First-principles data

With r²SCAN+rVV10, we obtain for amorphous aluminum lanthanum oxynitride (Al₀.₅₈La₀.₄₂O₀.₆₄₄N₀.₅₇₁) (remark: a learned potential made the glass) a harmonic heat capacity at 100 K of 0.176 J g⁻¹ K⁻¹, a harmonic heat capacity at 150 K of 0.265 J g⁻¹ K⁻¹, a harmonic heat capacity at 200 K of 0.338 J g⁻¹ K⁻¹, a harmonic heat capacity at 250 K of 0.394 J g⁻¹ K⁻¹, a harmonic heat capacity at 300 K of 0.436 J g⁻¹ K⁻¹ and a harmonic heat capacity at 400 K of 0.492 J g⁻¹ K⁻¹. Calculations on amorphous zinc tin indium oxide (Sn/(Zn+Sn+In) = 0.37, In/(Zn+Sn+In) = 0.21) with r²SCAN+rVV10 (remark: a learned potential made the glass) yield a harmonic heat capacity at 500 K of 0.470 J g⁻¹ K⁻¹ and a harmonic heat capacity at 600 K of 0.484 J g⁻¹ K⁻¹. With r²SCAN+rVV10, we obtain for amorphous Ge20Sb5S48Te27 (remark: a learned potential made the glass) a harmonic heat capacity at 100 K of 0.215 J g⁻¹ K⁻¹, a harmonic heat capacity at 150 K of 0.265 J g⁻¹ K⁻¹, a harmonic heat capacity at 200 K of 0.295 J g⁻¹ K⁻¹, a harmonic heat capacity at 250 K of 0.313 J g⁻¹ K⁻¹, a harmonic heat capacity at 300 K of 0.324 J g⁻¹ K⁻¹ and a harmonic heat capacity at 400 K of 0.336 J g⁻¹ K⁻¹. With r²SCAN+rVV10, we obtain for a-Al₀.₅₇Si₀.₃₃Y₀.₁O₁.₆₇ (remark: a learned potential made the glass) a harmonic heat capacity at 100 K of 0.235 J g⁻¹ K⁻¹, a harmonic heat capacity at 150 K of 0.384 J g⁻¹ K⁻¹, a harmonic heat capacity at 200 K of 0.512 J g⁻¹ K⁻¹, a harmonic heat capacity at 250 K of 0.618 J g⁻¹ K⁻¹, a harmonic heat capacity at 300 K of 0.703 J g⁻¹ K⁻¹ and a harmonic heat capacity at 400 K of 0.825 J g⁻¹ K⁻¹. With r²SCAN+rVV10, we obtain for a-Hf₀.₄Y₀.₂₈Ta₀.₂₇La₀.₀₅O₁.₉₇ (remark: a learned potential made the glass) a harmonic heat capacity at 100 K of 0.134 J g⁻¹ K⁻¹, a harmonic heat capacity at 150 K of 0.197 J g⁻¹ K⁻¹, a harmonic heat capacity at 200 K of 0.246 J g⁻¹ K⁻¹, a harmonic heat capacity at 250 K of 0.282 J g⁻¹ K⁻¹, a harmonic heat capacity at 300 K of 0.309 J g⁻¹ K⁻¹ and a harmonic heat capacity at 400 K of 0.342 J g⁻¹ K⁻¹. Calculations on amorphous Ca68Zr20B7P5 with DFT-r2SCAN (remark: a learned potential made the glass; the alloy has partly unmixed) yield a harmonic heat capacity at 500 K of 0.509 J g⁻¹ K⁻¹ and a harmonic heat capacity at 600 K of 0.513 J g⁻¹ K⁻¹. Calculations on amorphous Sb5Se95 with r²SCAN+rVV10 (remark: a learned potential made the glass) yield a harmonic heat capacity at 100 K of 0.227 J g⁻¹ K⁻¹, a harmonic heat capacity at 150 K of 0.263 J g⁻¹ K⁻¹, a harmonic heat capacity at 200 K of 0.280 J g⁻¹ K⁻¹, a harmonic heat capacity at 250 K of 0.289 J g⁻¹ K⁻¹, a harmonic heat capacity at 300 K of 0.294 J g⁻¹ K⁻¹ and a harmonic heat capacity at 400 K of 0.300 J g⁻¹ K⁻¹. With DFT-r2SCAN, we obtain for amorphous Co65Zr20B15 (remark: a learned potential made the glass) a harmonic heat capacity at 500 K of 0.408 J g⁻¹ K⁻¹ and a harmonic heat capacity at 600 K of 0.414 J g⁻¹ K⁻¹. With DFT-r2SCAN, we obtain for Fe₀.₆₇Ta₀.₂Co₀.₁₃ metallic glass (remark: a learned potential made the glass; some cells are partly ordered) a harmonic heat capacity at 500 K of 0.300 J g⁻¹ K⁻¹ and a harmonic heat capacity at 600 K of 0.303 J g⁻¹ K⁻¹. With r²SCAN+rVV10, we obtain for a-Se₀.₈₁As₀.₁₉ (remark: a learned potential made the glass) a harmonic heat capacity at 500 K of 0.313 J g⁻¹ K⁻¹ and a harmonic heat capacity at 600 K of 0.315 J g⁻¹ K⁻¹. Calculations on a-SiNH (atomic ratio Si:N:H = 32:38:30, density 2.261 g/cm³) with r²SCAN+rVV10 (remark: a learned potential made the glass) yield a harmonic heat capacity at 500 K of 1.17 J g⁻¹ K⁻¹ and a harmonic heat capacity at 600 K of 1.27 J g⁻¹ K⁻¹. Calculations on W₀.₇B₀.₁₈Nb₀.₁₂ metallic glass with DFT-r2SCAN (remark: a learned potential made the glass) yield a harmonic heat capacity at 100 K of 0.102 J g⁻¹ K⁻¹, a harmonic heat capacity at 150 K of 0.128 J g⁻¹ K⁻¹, a harmonic heat capacity at 200 K of 0.142 J g⁻¹ K⁻¹, a harmonic heat capacity at 250 K of 0.151 J g⁻¹ K⁻¹, a harmonic heat capacity at 300 K of 0.157 J g⁻¹ K⁻¹ and a harmonic heat capacity at 400 K of 0.164 J g⁻¹ K⁻¹.